First-principles data

- monoclinic K7Al2Sb5 (P21/m, No. 11): r²SCAN+rVV10 shear modulus G 14 GPa, modulus of elasticity 35 GPa
- tetragonal Pd5AuTe (P4/mmm, No. 123): r²SCAN shear modulus G 39 GPa, modulus of elasticity 107 GPa
- orthorhombic Rb7NbAs4 (Pmn21, No. 31): r²SCAN+rVV10 shear modulus G 6 GPa, modulus of elasticity 17 GPa
- triclinic Hf7N8 (P-1, No. 2): r²SCAN+rVV10 shear modulus G 172 GPa, modulus of elasticity 422 GPa